First-principles data

DFT (r2SCAN) run on CaYAuSi3 (Fmmm) finished: wavelength (dip in reflectance) = 400 nm, reflectance (dip in reflectance) = 44 %